Calculated properties

At the RPBE//rev-vdW-DF2 level, the reaction Ru(PhEt)(chd)* → Ru(cyclo[CH2CHCHCHCHCH])(PhEt)* + H* on Ru(10-15) precovered with 5.9 CO per nm² (1.69 nm² cell, PhEt: ethylbenzene, chd: 1,3-cyclohexadiene) (remark: a bond is so stretched that an adsorbate may be little more than its pieces; an adsorbate's ring lies on the surface, and has nearly left its metal; the reactant is unbound in this method, so this means little) shows an ETS − EIS, with the adsorbed reactant as initial state of 0.67 eV.

At the rev-vdW-DF2 level, the reaction HfH(NH2)CpCl* → Hf(NH2)CpCl* + H* on Hf/N-terminated HfN(100) (remark: this method missed its lab check) shows an ETS − EIS, with the adsorbed reactant as initial state of 0.98 eV.

According to r2SCAN+rVV10//rev-vdW-DF2, bond scission in WCl6* giving WCl5* + Cl* on Si-terminated tetragonal WSi2(112) after adsorption of an additional 14.5 Si atoms nm⁻² (slab cell with a surface area of 1.24 nm²) (remark: the same calculation in rev-vdW-DF2 missed its lab check on clean surfaces' barriers; the layer rearranges into a lower form than its reference; an adsorbed state may be short-lived; the search may have missed a lower arrangement of the layer) has an ETS − EIS, with the adsorbed reactant as initial state of 0.03 eV.

According to r2SCAN+rVV10//rev-vdW-DF2, the loss of one O atom from adsorbed N2O to the Ir(111) surface, leaving N2* and O*, at an oxygen precoverage of 9.7 atoms per nm² (slab cell with a surface area of 1.03 nm²) (remark: the same calculation in rev-vdW-DF2 missed its lab check on clean surfaces' barriers; the layer rearranges into a higher form than its reference, and a lower one may exist; the search may have missed a lower arrangement of the layer) has an ETS − EIS, with the adsorbed reactant as initial state of 0.65 eV, a reverse activation barrier from the separately adsorbed products of 1.90 eV and an Ea,app (from the gas-phase reactant) of 0.35 eV.